DFT results

According to r²SCAN, LaSi2Sr (space group Cmcm, No. 63) has a magnitude of CQ(La) of 58.5 MHz and a frequency of the uppermost La NQR line of 12.5 MHz.
According to r²SCAN with HSE06 band edges, a N_O center in Hf3N2O3 (space group Cm, No. 8) (crystallographic site 2a located at 0.11, 0, 0.18) (remark: further charges may be stable) has an acceptor ionization energy (−/0) of 0.48 eV and a trap depth Ec − Et (−/0) of 4.07 eV.
At the r²SCAN with HSE06 band edges level, vanadium incorporated on the Bi sublattice in Bi6O20P4Sr (space group P-1, No. 2) (2i site at (0.33, 0.13, 0.51)) shows a trap level Et − Ev (2−/−) of 4.50 eV and a trap depth Ec − Et (2−/−) of 0.44 eV.
At the HSE06 with spin–orbit coupling level, AuI (space group P42/ncm, No. 138) shows a σ/τ at zero doping and T = 900 K of 4.4e-05 ×10¹⁸ per Ω m s.
At the r²SCAN+rVV10 level, LaPd3(100) [Pm-3m] grown on NbP(001) [I41md] (remark: the work of separation and contact potential missed their lab checks) shows an ideal work of separation of 2.98 J m⁻² and a work function of LaPd3 minus that of NbP of 0.23 eV.
At the r²SCAN level, CePtSn (space group Pnma, No. 62) shows a lowest plasmon excitation energy of 12.99 eV and a width of the hyperbolic region of 0.00 eV.
At the r²SCAN with HSE06 band edges level, a C_N center in Hf2N2O (space group P1, No. 1) (1a position (0.5, 0.26, 0.03), optimal growth conditions for forming this defect) (remark: further charges may be stable) shows a formation energy in the +3 charge state with the Fermi level at the valence band maximum of -0.28 eV, a formation energy in the 0 charge state with the Fermi level at the valence band maximum of 3.03 eV and a formation energy in the -1 charge state with the Fermi level at the valence band maximum of 4.04 eV.
According to r²SCAN+rVV10, FOP (space group P21, No. 4) has a P a-axis RMS displacement at 298 K of 0.183 Å, a u_rms(P) along b at 298 K of 0.129 Å, a P c-axis RMS displacement at 298 K of 0.150 Å, an O a-axis RMS displacement at 298 K of 0.180 Å, a u_rms(O) along b at 298 K of 0.135 Å and an O c-axis RMS displacement at 298 K of 0.174 Å.
According to r²SCAN with spin–orbit coupling, conduction electrons in B10Ba2O17 (space group P-1, No. 2) has a maximum power factor per unit relaxation time (PF/τ) at 600 K of 4.9 ×10¹⁰ W/(m K² s) and a maximum power factor per unit relaxation time (PF/τ) at 900 K of 6.6 ×10¹⁰ W/(m K² s).
According to r²SCAN, the 197Au Mössbauer spectrum of Pt2Au (space group I4/mmm) has a nuclear quadrupole splitting of Au of -0.18 mm/s, a zz component of the Au electric-field-gradient tensor in its principal axis system of -1.73 ×10²¹ V/m² and a (Vxx − Vyy)/Vzz at the Au site of 0.00.
At the r²SCAN with spin–orbit coupling level, Se2V (space group R-3m, No. 166) shows an orbital contribution to the Se magnetic moment with spins oriented along the c axis of 0.004 Bohr magnetons and a selenium orbital moment m_orb for S ∥ a of 0.009 Bohr magnetons.
At the r²SCAN level, BMgPtRh2 (space group P4/mmm, No. 123) shows a zz component of the Pt electric-field-gradient tensor in its principal axis system of -19.9 ×10²¹ V/m², a (Vxx − Vyy)/Vzz at the Pt site of 0.00 and a zz component of the B electric-field-gradient tensor in its principal axis system of 0.01 ×10²¹ V/m².
At the r²SCAN with HSE06 band edges level, a Gd_La center in Ba2LaO6Sb (space group R-3, No. 148) (at the allowed chemical potentials that minimize its formation energy) (remark: further charges may be stable) shows a formation energy in the 0 charge state with the Fermi level at the valence band maximum of 0.16 eV.
According to r²SCAN with HSE06 band edges, a Cl_O center in alpha-NbO2 (Wyckoff site 16f, x = 0.12, y = 0.02, z = 0.75, optimal growth conditions for forming this defect) (remark: further charges may be stable; The perfect crystal gains by a distortion that a defect or a carrier set off in another calculation, so it is probably unstable at 0 K, and these numbers are for the undistorted form) has a formation energy in the +1 charge state with the Fermi level at the valence band maximum of 0.70 eV.
According to r²SCAN, the Mössbauer hyperfine parameters of 193Ir in IrSn3Sr (space group I4mm, No. 107) has a nuclear quadrupole splitting of Ir of -0.02 mm/s.
At the r²SCAN level, AlMgPt4Sc2 (space group P4/mmm, No. 123) shows a zz component of the Pt electric-field-gradient tensor in its principal axis system of 8.81 ×10²¹ V/m² and a (Vxx − Vyy)/Vzz at the Pt site of 0.87.
At the r²SCAN level, Hf4IrNi3 (space group Pm, No. 6) shows a zz component of the Ir electric-field-gradient tensor in its principal axis system of 21.2 ×10²¹ V/m², a (Vxx − Vyy)/Vzz at the Ir site of 0.84, a magnitude of CQ(Ir) of 418 MHz and a frequency of the uppermost Ir NQR line of 233 MHz.
At the r²SCAN level, a Lu5Si3 contact to ZnO(000-1) shows an interfacial energy per unit area (γ_int) of -5.41 J m⁻².
At the r²SCAN with spin–orbit coupling level, Ge7Si25 (space group P1) (remark: The undoped crystal's own electrons and holes change the coefficient by 10 μV/K or more up to 10¹⁹ per cm³ at 900 K, and the second set's often at heavier doping and lower temperature too. Those values hang on the gap, and on giving electrons and holes the same relaxation time. r2SCAN usually makes a gap too narrow. HSE06 gives these bands a gap of 1.04 eV) shows a 600 K thermoelectric power (TEP) without doping of -33 uV/K and a 900 K thermoelectric power (TEP) without doping of -2 uV/K.
At the HSE06 with spin–orbit coupling level, conduction electrons in Ba3F2O5Sc2 (space group I4/mmm, No. 139) shows a Seebeck coefficient at 600 K and a carrier concentration of 1e+18 cm⁻³ of -586 uV/K, a Seebeck coefficient at 600 K and a carrier concentration of 1e+19 cm⁻³ of -389 uV/K, a Seebeck coefficient at 600 K and a carrier concentration of 1e+20 cm⁻³ of -208 uV/K and a Seebeck coefficient at 600 K and a carrier concentration of 1e+21 cm⁻³ of -109 uV/K.
At the r²SCAN level, AsCaFe2N (space group Cmcm, No. 63) shows a zz component of the As electric-field-gradient tensor in its principal axis system of -2.40 ×10²¹ V/m² and a (Vxx − Vyy)/Vzz at the N site of 0.01.
At the r²SCAN level, the Mössbauer hyperfine parameters of 193Ir in Al3CuHf3IrRh (space group P-6, No. 174) shows a nuclear quadrupole splitting of Ir of 6.39 mm/s, a zz component of the Ir electric-field-gradient tensor in its principal axis system of 41.4 ×10²¹ V/m² and a (Vxx − Vyy)/Vzz at the Ir site of 0.00.
According to r²SCAN+U with HSE06's shift, glassy Si0.89La0.11OxNy (N/(N+O) = 0.06) (remark: a learned potential made the glass) has a theoretical optical band gap (Tauc) of 6.205 eV and an index of refraction (n) for 633 nm light of 1.591.
At the HSE06 with spin–orbit coupling level, conduction electrons in BeTe2Zn (space group I-42d, No. 122) shows a Seebeck coefficient at 300 K and a carrier concentration of 1e+18 cm⁻³ of -450 uV/K, a Seebeck coefficient at 300 K and a carrier concentration of 1e+19 cm⁻³ of -257 uV/K, a Seebeck coefficient at 300 K and a carrier concentration of 1e+20 cm⁻³ of -108 uV/K and a Seebeck coefficient at 300 K and a carrier concentration of 1e+21 cm⁻³ of -52 uV/K.